Q: What does r²SCAN give for orthorhombic CuRhSnSe4 (space group Imma, orthorhombic) (remark: without LO-TO splitting)?
A: The highest zone-center phonon frequency is 252 cm-1.

Task: estimate the HSE06 with spin–orbit coupling result for electrons in AgTaS3 (space group Cmcm).
Answer: Seebeck coefficient at 900 K (doping 1e+18 per cm³) 2 μV/K, Seebeck coefficient at 900 K (doping 1e+19 per cm³) -241 μV/K, Seebeck coefficient at 900 K (doping 1e+20 per cm³) -181 μV/K and Seebeck coefficient at 900 K (doping 1e+21 per cm³) -76 μV/K

Task: estimate the r²SCAN+rVV10 result for Ho2MgSe4 spinel.
Answer: mean on site force constant (Ho) 131 N/m, mean on site force constant (Mg) 80 N/m and mean on site force constant (Se) 103 N/m

Q: What does r²SCAN and r²SCAN+rVV10 give for monoclinic ordered AgTe0.5Se0.5S (space group Cc, monoclinic) (remark: signs depend on the cell's orientation)?
A: The Pockels coefficient (r33) is 12.6 pm/V, the Pockels coefficient (r23) is 5.48 pm/V, the Pockels coefficient (r42) is 5.33 pm/V, the Pockels coefficient (r31) is -4.80 pm/V, the Pockels coefficient (r53) is -4.56 pm/V and the Pockels coefficient (r13) is 4.23 pm/V.

Task: estimate the r²SCAN+rVV10 result for monoclinic GeSb4S7 (space group P2_1/m, monoclinic).
Answer: mean phonon frequency (Ge) 119 cm-1, mean phonon frequency (Sb) 105 cm-1 and mean phonon frequency (S) 216 cm-1

Task: estimate the r²SCAN with spin–orbit coupling result for electrons in the conduction band of orthorhombic Mg3WN4 (space group Pmn2_1, orthorhombic).
Answer: Seebeck coefficient at 300 K (doping 1e+18 per cm³) -724 μV/K, Seebeck coefficient at 300 K (doping 1e+19 per cm³) -526 μV/K, Seebeck coefficient at 300 K (doping 1e+20 per cm³) -334 μV/K and Seebeck coefficient at 300 K (doping 1e+21 per cm³) -168 μV/K

Q: What does PBEsol with spin–orbit coupling give for orthorhombic ThRh (space group Cmcm, orthorhombic)?
A: The resistivity rise at 300 K is 0.34 % per K, the resistivity at 77 K is 3.4 μΩ cm, the resistivity of 8nm wire along best of three axes at 300 K is 23 μΩ cm, the current weighted mean free path at 300 K is 8.1 nm, the Drude lifetime at 300 K is 12 fs and the electronic thermal conductivity by Wiedemann Franz at 300 K is 45 W/(m K).

Task: estimate the r²SCAN result for AgCuPS4 (space group I-4) (at 300 K).
Answer: cubic forces at classical thermal displacements percent of harmonic 21, four phonon percent of heat carrying phonons scattering 23 and tunnelling percent of conductivity 8